formula	system	method	remark	result
P-4m2 phase of Si3Ge with bismuth substituted for 3.12% of its germanium atoms (3.8×10²⁰ dopants per cm³)	ordered alloy, periodic dopants in charge state q = 0, undoped lattice parameters from r2SCAN, w/o SOC	r²SCAN	the same calculation in HSE06 missed its lab check; the Fermi level is uncertain; the sampled k-points may miss some valleys	Fermi level above the valence band edge 0.768 eV
Si-substituted InSb (F-43m, 1.56% Si occupancy on the In site, 2.3×10²⁰ cm⁻³)	neutral dopant repeated periodically, cell clamped at the dopant-free r2SCAN+rVV10 lattice, SO coupling ignored	r²SCAN	the same calculation in HSE06 missed its lab check; the band is ill-defined at some k-points; the sampled k-points may miss some valleys	Fermi level above the valence band edge 0.914 eV; rise of the absorption edge 0.854 eV; optical effective mass of the electrons 0.161 m_e; unscreened plasma energy 1.39 eV